{"formula": "tetragonal HfMgLa2", "sg": "P4/mmm, No. 123", "xc": "r2SCAN meta-GGA", "unscreened plasma energy of free electrons [eV]": 3.95, "least unscreened plasma energy over polarisations [eV]": 2.99, "lowest plasmon [eV]": 11.48, "plasmonic quality −ε1/ε2 at 633 nm": 0.68, "sunlight absorbed by an opaque piece [%]": 32, "daylight through a 10 nm film [%]": 22}
{"formula": "Zr4NbNi4P4", "sg": "I4/m", "xc": "r2SCAN meta-GGA", "unscreened plasma energy of free electrons [eV]": 2.74, "least unscreened plasma energy over polarisations [eV]": 2.53, "lowest plasmon [eV]": 19.93, "sunlight absorbed by an opaque piece [%]": 48, "daylight through a 10 nm film [%]": 29, "width of hyperbolic range [eV]": 0.00}